Computed values

Crystal	Case	Method	Remark	O 1s core ionization energy (relative to the vacuum level of the surface with no adsorbate, calibrated using one experimental peak) [eV]	O 1s binding energy shift relative to the substrate peak [eV]	O 1s XPS shift due to initial-state effects, measured from the substrate's own peak [eV]	O 1s XPS shift due to final-state effects, measured from the substrate's own peak [eV]
(101)-oriented α-cristobalite SiO2 with a single-silanol surface concentration of 4.9 × 10¹⁴ cm⁻²	O atom (in a molecule with no bond to the surface; bonded to H and C; donating an H bond to O) of intact adsorbed HCOOH, surface coverage 0.61 nm⁻²	r²SCAN ΔSCF on r²SCAN+rVV10 geometries	its lab check passed, but had no case like this	539.94	1.97	1.42	0.55